Computed values

At the HSE level, rhombohedral Mn2HgCs3Br9 (R3m) shows a theoretical smallest direct gap of 2.39 eV and a theoretical fundamental gap including spin–orbit effects of 2.37 eV. According to HSE, monoclinic TiMnCsBr6 (C2) has a theoretical smallest direct gap of 2.61 eV. At the HSE level, tetragonal CeNaSe4 (P4/nbm) shows a theoretical smallest direct gap of 2.12 eV. According to r²SCAN+rVV10, monoclinic CeNaBrCl4 (C2/m) has a theoretical smallest direct gap of 1.48 eV. At the HSE level, trigonal AmCu3S3 (P-31m) shows a theoretical smallest direct gap of 0.75 eV. According to HSE, rhombohedral TaTiBa2S6 (R-3m) has a theoretical smallest direct gap of 0.95 eV, a theoretical fundamental gap including spin–orbit effects of 0.52 eV and a theoretical smallest direct gap including spin–orbit coupling (SOC) of 0.94 eV. At the r²SCAN+rVV10 level, triclinic C14H12MnN2O4S (P-1) shows a theoretical smallest direct gap of 1.55 eV. According to HSE, monoclinic ErRbP2O7 (P2_1/c) (remark: 4f levels left out) has a theoretical smallest direct gap of 6.94 eV. According to HSE, trigonal RhCdRbBr6 (P312) has a theoretical smallest direct gap of 3.20 eV and a theoretical fundamental gap including spin–orbit effects of 3.12 eV. According to HSE, tetragonal IrCoTi2Li2Ge2 (P-4m2) has a theoretical smallest direct gap of 2.04 eV, a theoretical fundamental gap including spin–orbit effects of 1.59 eV and a theoretical smallest direct gap including spin–orbit coupling (SOC) of 2.00 eV. According to HSE, monoclinic C16H13NO3S2 (P2_1) has a theoretical smallest direct gap of 3.36 eV and a theoretical fundamental gap including spin–orbit effects of 3.36 eV. At the HSE level, rhombohedral Mg3RbCs2H9 (R-3m) shows a theoretical smallest direct gap of 4.46 eV and a theoretical fundamental gap including spin–orbit effects of 3.83 eV.